Computed values

crystal & case & theory & remark & energy difference from the wurtzite phase, E − E_wurtzite [meV per formula unit] \\
\hline
zb-Zn0.67Mg0.33O:Ti with Ti on 2.08% of cation sites and compensating cation vacancies on 2.08% & stress-free, one quasi-random Zn30Mg16TiO48 cell & PBEsol & not checked against measurements & 30.5 \\
NaCl-type AlN with 8.33% Zn and 4.17% V substitution on the cation sublattice & stress-free, one quasi-random Al42Zn4V2N48 cell & r²SCAN+rVV10 & this method missed its lab check & 347.7 \\